First-principles data

La2SnI2 (space group No. 166); vdW-DF3-opt2; ΔH_f -1.22 eV/atom
impurity atom of carbon in the Al28Ga8N36 lattice; VASP (HSE06 on PBE+U geometries); defect level (VBM = 0) 1.598 eV; capture barrier for holes 0.572 eV; radiative capture coefficient C_n 0.554 10⁻¹³ cm³/s